First-principles data

| Crystal | Case | Method | Remark | Result |
|---|---|---|---|---|
| amorphous In-Ga-Zn oxide (In:Ga:Zn = 2:3:1) | O atom (bonded to 1 In, 1 Ga and 1 Zn; to 1 In, 2 Ga and 1 Zn without the defect; 3.03 Å from the defect) at an O vacancy (charge +2; the missing O was bonded to 1 In, 2 Ga and 1 Zn; nearest metals In at 2.0 Å, Ga at 2.0 Å, Zn at 2.2 Å, Ga at 2.4 Å and Ga at 3.4 Å) | LAK on r²SCAN geometries | such values missed their lab check; a learned potential made the glass; includes a lasting rearrangement of the glass | quadrupole coupling C_Q of ¹⁷O 3.77 MHz |
| amorphous In-Ga oxide (In:Ga = 1:5) | O atom (bonded to 2 In and 2 Ga; 3.05 Å from the defect) at an O vacancy holding one H (charge +1; as H on metal; the missing O was bonded to 1 In and 2 Ga; nearest metals Ga at 1.7 Å, In at 2.1 Å, Ga at 2.3 Å, Ga at 3.2 Å and Ga at 3.4 Å) | LAK on r²SCAN geometries | such values missed their lab check; a learned potential made the glass | quadrupole coupling C_Q of ¹⁷O 1.87 MHz |
| amorphous In-Ga oxide (In:Ga = 2:1) | O atom (bonded to 3 In and 1 Ga; 2.79 Å from the defect) at interstitial H (charge -1; as H on metal; nearest metals In at 1.8 Å, Ga at 2.5 Å, Ga at 2.8 Å, Ga at 2.9 Å and Ga at 3.0 Å) | DFT-r2SCAN | such values missed their lab check; a learned potential made the glass; usually not the lowest form at this charge; includes a lasting rearrangement of the glass; the sign means little, as η is near 1 | quadrupole coupling C_Q of ¹⁷O -2.57 MHz; field-gradient asymmetry η 0.92 |
| a-Ga-Zn-O (cation ratio Ga:Zn = 2:1) | O atom (bonded to 1 Ga and 2 Zn at 1.85 to 1.99 Å), defect-free quenched configuration #8 | HSE06 on r²SCAN geometries | such values missed their lab check; a learned potential made the glass | quadrupole coupling C_Q of ¹⁷O -3.49 MHz |
| a-In-Ga-O (cation ratio In:Ga = 1:1) | O atom (bonded to 1 In and 2 Ga; 3.53 Å from the defect) at an O vacancy (charge +2; the missing O was bonded to 2 In and 2 Ga; nearest metals Ga at 2.0 Å, Ga at 2.1 Å, In at 2.4 Å, In at 2.5 Å and Ga at 3.2 Å) | DFT-r2SCAN | such values missed their lab check; a learned potential made the glass | quadrupole coupling C_Q of ¹⁷O 2.88 MHz; field-gradient asymmetry η 0.20 |
| amorphous In-Ga oxide (In:Ga = 1:2) | O atom (bonded to 2 In and 1 Ga; 3.07 Å from the defect) at interstitial H (charge +1; as a hydroxyl; nearest metals Ga at 2.2 Å, Ga at 2.4 Å, Ga at 2.7 Å, Ga at 2.7 Å and Ga at 2.8 Å) | HSE06 on r²SCAN geometries | such values missed their lab check; a learned potential made the glass; includes a lasting rearrangement of the glass | quadrupole coupling C_Q of ¹⁷O 5.58 MHz |
| amorphous InGaZnO_x (In/Ga/Zn molar ratio 1/4/1) | O atom (bonded to 2 Ga and 1 Zn; 4.00 Å from the defect) at an O vacancy (charge 0; the missing O was bonded to 1 In, 1 Ga and 1 Zn; nearest metals Ga at 1.5 Å, In at 1.6 Å, Zn at 2.2 Å, Ga at 3.3 Å and Ga at 3.6 Å) | LAK on r²SCAN geometries | such values missed their lab check; a learned potential made the glass | quadrupole coupling C_Q of ¹⁷O 4.17 MHz |
| a-Ga-Zn-O (cation ratio Ga:Zn = 5:1) | O atom (neighbours Ga at 1.85 Å (which has 4 O), Ga at 1.94 Å (4 O), Ga at 2.05 Å (5 O); H at 2.25 Å; 2.25 Å from the defect) at interstitial H (charge -1; as H on metal; nearest metals Zn at 1.6 Å, Ga at 1.8 Å, Ga at 2.7 Å, Ga at 2.8 Å and Ga at 2.8 Å) | DFT-r2SCAN | such values missed their lab check; a learned potential made the glass; usually not the lowest form at this charge | quadrupole coupling C_Q of ¹⁷O 6.14 MHz; field-gradient asymmetry η 0.19 |
| amorphous InGaZnO_x (In/Ga/Zn molar ratio 3/2/1) | O atom (bonded to 1 In, 1 Ga and 2 Zn; 3.51 Å from the defect) at interstitial H (charge -1; as a hydroxyl; nearest metals Zn at 2.4 Å, Zn at 2.6 Å, Ga at 2.7 Å, In at 2.7 Å and In at 3.0 Å) | LAK on r²SCAN geometries | such values missed their lab check; a learned potential made the glass; metals trap two of the electrons, and in HSE06 such forms are almost never as stable as charge +1; includes a lasting rearrangement of the glass | quadrupole coupling C_Q of ¹⁷O -3.53 MHz |
| amorphous InGaZnO_x (In/Ga/Zn molar ratio 3/1/1) | O atom (bonded to 2 In and 1 Zn; to 2 In and 2 Zn without the defect; 3.23 Å from the defect) at an O vacancy holding one H (charge +1; as H on metal; the missing O was bonded to 2 In and 2 Zn; nearest metals Zn at 1.5 Å, In at 2.2 Å, In at 2.3 Å, Zn at 2.3 Å and Zn at 3.4 Å) | LAK on r²SCAN geometries | such values missed their lab check; a learned potential made the glass; the sign means little, as η is near 1 | quadrupole coupling C_Q of ¹⁷O -3.68 MHz |